Calculated properties

gas-phase dissociative electron capture by SnCl3(O2CH) producing the rearrangement ion [SnCl2(O2CH)]⁻ and a free Cl atom / CCSD(T)//ωB97X-D3(BJ) (remark: not checked against measurements) / thermochemical threshold energy at 0 K -0.46 eV
AbBcBbA BcCaCcB to AbBcBbA CaAbAaC sliding transition of a parallel WSi2N4 bilayer, under a normal load of 4 GPa, stacking sequence read from the bottom, uppercase = anion / LDA (remark: not checked against measurements) / 2D elastic constant C11 of one layer 579.2 N/m / 2D elastic constant C12 of one layer 169.4 N/m
cyclic CH(CH3)CH2CH2CH2CH2 adsorbed on the Ir(100) surface / detailed balance with unit sticking on r2SCAN+rVV10//rev-vdW-DF2 (remark: the same calculation in rev-vdW-DF2 missed its lab check on binding energies) / log10 of the desorption rate constant in s⁻¹ (200 °C) 5.6 / log10 of the desorption rate constant in s⁻¹ (300 °C) 7.5 / log10 of the desorption rate constant in s⁻¹ (400 °C) 8.8
HfSiO4 (I41/amd), Co on Hf's site, net spin 6 μB at charge +1 and 5 μB at charge 0 / DD-r2SCAN (remark: the same atoms are lower as another defect; the spin is unsure; such values missed their lab check) / effective phonon energy (charge +1, along the +1/0 configuration coordinate) 30 meV / relaxation energy (charge 0, from the geometry of charge +1) 1.48 eV / Huang Rhys factor (charge 0, from the geometry of charge +1) 37 / effective phonon energy (charge 0, along the +1/0 configuration coordinate) 34 meV / emission width at 0 K (electron capture at charge +1) 0.58 eV